crystal & symmetry & functional & formation energy [eV per atom] \\
\hline
MgV3O8 & P2_1/c & r2SCAN+U & -2.52 \\
C18H15CrNO3 & P-1 & r2SCAN+rVV10 & -0.14 \\
RbBi3O4Br2 & Amm2 & DFT-r2SCAN & -1.42 \\
Mn4SiO7 & P6_3 & r2SCAN+U & -2.29 \\
Rb2PbSnO4 & Pmn2_1 & DFT-r2SCAN & -1.56 \\
Hf4Al3C6 & P6_3/mmc & DFT-r2SCAN & -0.77 \\
C6H17BClN & P2_1 & r2SCAN+rVV10 & -0.25 \\
Sc2RhPtIn4 & Amm2 & DFT-r2SCAN & -0.69 \\